Within ωB97M-V//ωB97X-D3(BJ), the reactant complex of the gas-phase reaction Hf(CH3O)3Cp + SiH(NH2)3 → HfH(CH3O)3 + Si(NH2)3(cyclo[CHCHCHCHCH]) (singlet; second reactant: a molecular model of a hydride on nitride; surface modeled: silicon nitride) (remark: not checked against measurements) is found to have an enthalpy at 298 K relative to the separated reactants of -43.8 kJ/mol.
Within ωB97M-V//ωB97X-D3(BJ), the gas-phase reaction SnH(SiH$_{3}$)⁻ → SnH + SiH$_{3}$⁻ (remark: not checked against measurements) is found to have a dissociation energy at 0 K of 2.30 eV.
the first transition state in the aqueous cleavage of the Si-Si bond of SiH2(OH)-SiF3 (a cluster model of silicon) by F⁻ (3 further explicit waters, etchant at 1 mol/L, associative path; at this point: Si-F forms) was studied in ωB97M-V/SMD//B3LYP-D4, where its Si-Si Wiberg bond order (bond to the leaving group) equals 0.88, its intrinsic atomic orbital charge on the central Si equals 0.86 e, its intrinsic atomic orbital charge on the leaving Si equals 1.58 e and its Si-F Wiberg bond order (forming bond) equals 0.15.
Within RPBE on rescaled rev-vdW-DF2 geometries, one In solute atom at a substitutional site 4.0 Å under the FM Co(0001) surface (remark: the same calculation in rev-vdW-DF2 missed its lab check on pure metals) is found to have a substitution energy (In taken from gaseous InH3 minus 3/2 H2, Co returned to ferromagnetic solid Co) of -0.51 eV.
the gas-phase ion-pair formation e⁻ + NHiPr → MeCH=NH⁺ + CH3⁻ + e⁻ (parent molecule: isopropylaminyl radical) was studied in ωB97M-V//ωB97X-D3(BJ) (remark: not checked against measurements), where its thermochemical threshold energy at 0 K equals 10.04 eV.
Within LAK on r²SCAN geometries, a Zn atom (bonded to 4 O; to 5 O without the defect; 2.57 Å from the defect) at an O vacancy holding one H (charge -1; as H on metal; the missing O was bonded to 2 In and 1 Zn; nearest metals In at 1.6 Å, In at 2.1 Å, In at 2.2 Å, Zn at 2.6 Å and Zn at 3.1 Å) in amorphous In-Ga-Zn oxide (In:Ga:Zn = 3:1:1) (remark: such values missed their lab check; a learned potential made the glass; it may ionize in a larger cell; metals trap two of the electrons, and in HSE06 such forms are almost never as stable as charge +1; the sign means little, as η is near 1) is found to have a quadrupole coupling C_Q of ⁶⁷Zn of -23.6 MHz.
Within r2SCAN, an H atom (of a hydroxyl; nearest O at 0.970 and 2.42 Å; its O has In at 2.15 Å (which has 6 O), In at 2.16 Å (5 O), In at 2.64 Å (6 O)) at interstitial H (charge +1; as a hydroxyl; nearest metals In at 2.5 Å, In at 2.6 Å, In at 2.9 Å, In at 3.2 Å and Zn at 3.2 Å) in a-In-Zn-O (cation ratio In:Zn = 1:1) (remark: such values missed their lab check, which had only other elements; a learned potential made the glass; includes a lasting rearrangement of the glass) is found to have a quadrupole coupling C_Q of ²H of 0.289 MHz and a field-gradient asymmetry η of 0.05.
Within r²SCAN on r²SCAN+rVV10 geometries, a Cl atom (in ClH2Si; bonded to Si, and to Ti of the surface) of reacted SiH2Cl2 (split into ClH2Si (on Ti) and Cl (on Ti)) on clean TiN(100) (adsorbate coverage of 0.86 per nm²) (remark: other products may be lower) is found to have a Bader charge of Cl (ground state) of -0.76 e, a Bader charge of Cl (with the core hole, counting its charge) of -0.07 e and an adsorbate's gain of Bader electrons with the core hole (which overstates the charge transfer) of 0.44.
an isolated system of one neutral palladium atom and one neutral antimony atom (lowest potential curve found, separated-atom asymptote set to zero) was studied in scalar-relativistic Hartree-Fock (remark: not checked against measurements), where its interaction energy (1.4 Å apart) equals 46.92 eV, its interaction energy (1.5 Å apart) equals 29.91 eV, its interaction energy (1.6 Å apart) equals 18.97 eV, its interaction energy (1.8 Å apart) equals 7.312 eV, its interaction energy (2 Å apart) equals 2.469 eV and its interaction energy (2.2 Å apart) equals 0.538 eV.
Within PBEsol on HSE06 geometries, a $\mathrm{Cd_{Si}}$ center in elemental silicon (Si) (charge 0, spin 1, about C3v symmetry, nucleus: Si with 4 Si at 2.36 Å, 3.73 Å from the atom with the most spin, mean of 6 alike) (remark: the ground state is unsure) is found to have a net spin on the atom (in its Voronoi cell) of 0.033 electrons.
tetragonal (P42/nmc) HfO2 with Al on 6.25% of the cation sites and compensating vacancies on 1.56% of the O sites (clamped to the polar phase's (111) plane at +2% biaxial strain, in its own lowest orientation, one quasi-random Hf30Al2O63 cell) was studied in r²SCAN+rVV10 (remark: the tetragonal cell is distorted, and is tetragonal only on average), where its effective coordination number of Al equals 4.4, its mean bond length of Al equals 1.833 Å, its effective coordination number of Hf equals 6.3, its mean bond length of Hf equals 2.126 Å, its effective coordination number of O equals 3.1 and its mean bond length of O equals 2.103 Å.
Hf$_{0.5}$Zr$_{0.5}$O$_{2}$ in the monoclinic P21/c phase with cation-site fractions of 3.12% Gd and 3.12% Sc and a compensating O-site vacancy fraction of 1.56% (fully relaxed, single Hf$_{15}$Zr$_{15}$GdScO$_{63}$ SQS) was studied in HSE06 on r²SCAN+rVV10 geometries (remark: not checked against measurements), where its energy relative to the polar Pca21 phase equals -59.7 meV per formula unit.
Ga-doped Si$_{3}$Ge (P-4m2, 1.04% of Si sites substituted, 3.8×10²⁰ cm⁻³) (ordered alloy, periodic array of neutral dopants, site beside 2 Si and 2 Ge, at the undoped r2SCAN lattice, site symmetry mm2, no spin-orbit coupling) was studied in r2SCAN (remark: not checked against measurements; another form is close in energy, and other methods may prefer it), where its number of free holes per dopant equals 1.
an isolated slab with 6 metal-atom layers built from bulk ferroelectric Pca21 Hf$_{0.5}$Zr$_{0.5}$O$_{2}$ in the (100) orientation (polar axis c, Hf and Zr in alternate planes, 1×2 cell, bare, doped with 2 Y for Hf and 1 O vacancy per 51 Å² cell, dopants in the second cation layer at the face with the lower vacuum level before doping) was studied in r²SCAN+rVV10 (remark: not checked against measurements; the doped film is only metastable), where its solution energy (taking up bixbyite Y2O3 and giving off monoclinic HfO2) equals 0.553 eV per Y and its change on doping in the vacuum-level step (face with the higher vacuum level before doping minus face with the lower vacuum level before doping) equals 0.39 eV.
Si-doped polar orthorhombic HfO$_{2}$ (Pca2₁) with Si on 6.25% of cation sites ((111) film with ε$_{xx}$ = ε$_{yy}$ = -1% in the film plane, one quasirandom Hf$_{30}$Si$_{2}$O$_{64}$ supercell, monodomain, index 1 for the long axis, index 3 for the polarization direction relative to fluorite) was studied in r2SCAN (remark: not checked against measurements; the polar phase is strongly distorted), where its elastic constant C44 equals 83 GPa, its elastic constant C55 equals 51 GPa and its elastic constant C66 equals 93 GPa.
Within transition-state theory on optB88-vdW//r²SCAN+rVV10, the reaction [C4H10O3P]* + HfI4 → I* + [C4H10O3P]HfI3* at a full inhibitor layer of butylphosphonic acid (bound by BuPO3H2 → PC4H10O3* + ½ H2; 5.7 per nm²), less one molecule per cell, on bare Ru(0001) slab (surface cell area 1.57 nm², p = 10 Pa) (remark: not checked against measurements; a chelated product may be lower; from a constrained structure, not a true saddle; includes a rearrangement of the surface; the reference layer relaxed to a lower form; the top may be a constrained point on the way into the layer; with estimated vibrations) is found to have a log10 of the net rate per site in s⁻¹, ignoring competing reactions (150 °C) of -10.5, a log10 of the net rate per site in s⁻¹, ignoring competing reactions (250 °C) of -8.6 and a log10 of the net rate per site in s⁻¹, ignoring competing reactions (350 °C) of -7.4.
gaseous RuCl2(OH) (name: dichloro(hydroxo)ruthenium) was studied in B2GP-PLYP-D3(BJ)//ωB97X-D3(BJ) (remark: not checked against measurements; an electronic state is unsure), where its anion vertical detachment energy equals 3.66 eV.
Within r2SCAN, an O atom (bonded to 2 In and 1 Zn; 3.76 Å from the defect) at an O vacancy holding two H (charge 0; as two H on metals; the missing O was bonded to 2 In, 1 Ga and 1 Zn; nearest metals In at 2.0 Å, Ga at 2.3 Å, In at 2.5 Å, Zn at 2.5 Å and Zn at 3.4 Å) in amorphous InGaZnO4 of low density (4.75 g/cm³) (remark: not checked against measurements; a learned potential made the glass; with the core hole its sign may differ) is found to have an initial-state O 1s binding-energy shift (relative to its element's mean in the defect-free film) of 0.10 eV and an initial-state O 1s binding-energy shift (relative to the same atom without the defect) of 0.24 eV.
Aniline adsorbed on hydroxylated m-HfO$_{2}$($\bar{1}$11) (2.3 terminal OH/nm², 2.3 bridging OH/nm²) (1.31 nm² surface unit cell) was studied in r²SCAN+rVV10, where its shortest distance from the molecule's N to the surface's Hf equals 2.41 Å, its shortest distance from the molecule's H to the surface's O equals 1.93 Å and its net Bader charge of the adsorbed molecule equals 0.06 e.
Within rev-vdW-DF2, the surface reaction Mo(NH)(PF$_{3}$)$_{3}$(ads) → Mo(PF$_{3}$)$_{3}$(ads) + NH(ads) on Mo/N-terminated β-Mo$_{2}$N(001) (remark: this method puts whole depositions too far uphill) is found to have a reaction energy (each species adsorbed separately) of 0.02 eV.
Within a collision-limit estimate on r²SCAN-D4//PBE0-D3(BJ), the gas-phase reaction AlF3(SMe2) → AlF3 + Me2S (remark: not checked against measurements) is found to have a log10 of an upper bound on the high-pressure rate constant in s⁻¹ (200 °C) of 3.0, a log10 of an upper bound on the high-pressure rate constant in s⁻¹ (300 °C) of 5.6 and a log10 of an upper bound on the high-pressure rate constant in s⁻¹ (400 °C) of 7.3.
gaseous SiF3Br (name: bromotrifluorosilane) was studied in binary-encounter-Bethe (BEB) theory on Hartree-Fock orbitals with an ωB97M-V threshold (remark: not checked against measurements; its ionization threshold is unsure), where its electron-impact ionization rate coefficient (Maxwellian electrons, kT = 2 eV) equals 8.4e-17 m³/s, its electron-impact ionization rate coefficient (Maxwellian electrons, kT = 3 eV) equals 8.8e-16 m³/s, its electron-impact ionization rate coefficient (Maxwellian electrons, kT = 5 eV) equals 7.1e-15 m³/s and its electron-impact ionization rate coefficient (Maxwellian electrons, kT = 10 eV) equals 4.4e-14 m³/s.
Within HSE06, a $\mathrm{B_{Ga}}$ center in gallium(III) arsenide (GaAs) (charge-neutral) is found to have an on-site force constant of B (in any direction) of 10.3 eV/Å².
Within ωB97M-V//ωB97X-D3(BJ), removal of one neutral chlorine atom from gaseous TaCl(OH)⁻ to leave Ta(OH)⁻ (remark: not checked against measurements; a ground state's spin is unsure) is found to have a dissociation energy at 0 K of 5.82 eV.